Ba3Au4In2 (space group C2/m) was studied in r2SCAN, where its shortest Ba nearest-neighbour distance equals 3.314 angstrom and its longest Ba–X distance (X = first-shell neighbor) equals 3.947 angstrom. Within HSE06, Na$_{2}$BaSrB$_{2}$O$_{6}$ (space group Cm, monoclinic) is found to have a shortest Ba nearest-neighbour distance of 2.708 angstrom and a longest Ba–X distance (X = first-shell neighbor) of 3.419 angstrom. Within r2SCAN, barium ozonide (BaO$_{6}$) (space group C2/c, monoclinic) is found to have a shortest Ba nearest-neighbour distance of 2.769 angstrom and a longest Ba–X distance (X = first-shell neighbor) of 2.945 angstrom. Within PBEsol, the barium yttrium carbide Ba$_{5}$YC$_{6}$ (space group C2/m, monoclinic) is found to have a shortest Ba nearest-neighbour distance of 2.773 angstrom. Within HSE06, the barium tungsten oxide Ba$_{3}$W$_{2}$O$_{9}$ (space group R$\bar{3}$m, rhombohedral) (at a pressure of 6 GPa) (remark: doubtful: two programs disagree under PBEsol) is found to have a shortest Ba nearest-neighbour distance of 2.744 angstrom. Within HSE06, Ba$_{6}$SSe$_{3}$Te$_{2}$ (space group C2/m, monoclinic) is found to have a shortest Ba nearest-neighbour distance of 3.274 angstrom and a longest Ba–X distance (X = first-shell neighbor) of 3.466 angstrom.